Al₃SnY₄ [Pmm2, No. 25] was studied in DFT (r2SCAN) (remark: metallic, and in good metals electrons carry most of the heat), where its bulk over shear modulus equals 1.61, its longitudinal sound speed equals 5.27 km/s, its transverse sound speed equals 3.07 km/s, its mean sound speed equals 3.41 km/s, its Debye temperature equals 342 K and its minimum lattice thermal conductivity equals 0.72 W/(m K).
Within DFT (r2SCAN), La₆Zn₅ [Immm, No. 71] is found to have a mean Bader basin volume (La) of 27.9 Å³ and a mean Bader basin volume (Zn) of 28.4 Å³.